First-principles data

* tetragonal MoSi₂(110) ∥ Ru(0001) coincidence interface with Cl on an Mo site, substituting on the most compressed Mo site, solute coverage 1 atom/1.24 nm², coincidence of 7:19 surface cells, twist angle 4.2°, in-plane strain in Ru of 1.6% and 1.3%: DFT-r2SCAN (remark: not checked against measurements; an idealized interface, with no sites tried inside the Ru) solute binding energy relative to a substitutional site in bulk MoSi₂, negative if bound -2.00 eV
* substitutional Si on the Mo sublattice at the (211) twin boundary in C11b MoSi₂, areal concentration: one antisite defect in every 0.85 nm²: DFT-r2SCAN (remark: not checked against measurements; the antisite atom relaxes over 1 Å off that site) minimum segregation energy over all sites, relative to a substitutional site in bulk MoSi₂ (negative if bound) -2.23 eV
* S substituting for Si at the coincidence interface of tetragonal MoSi2(110) with N-terminated TiN(111), substituting for Si 1.8 Å from the interface plane, one solute atom per 0.71 nm², matched at 4:9 surface cells, rotated by 0.1°, TiN strained by 0.9% and 0.6%: DFT-r2SCAN (remark: not checked against measurements; an idealized interface, with no sites tried inside the TiN) solute binding energy relative to a substitutional site in bulk MoSi₂, negative if bound -0.65 eV